| Crystal | System | Method | Remark | Partial charge of the reacting Ti atom at the transition state from Bader analysis [e] | Partial charge of the reacting Si atom at the transition state from Bader analysis [e] | Partial charge of the reacting O atom at the transition state from Bader analysis [e] |
|---|---|---|---|---|---|---|
| bare TiN(100) | reaction Si(nPr)(OMe)3 → Si(nPr)(OMe)2* + OMe* (Si(nPr)(OMe)3 = trimethoxy(propyl)silane), 1.16 nm² cell | r2SCAN+rVV10 | crowded by its periodic images | 1.90 | 3.15 | -1.21 |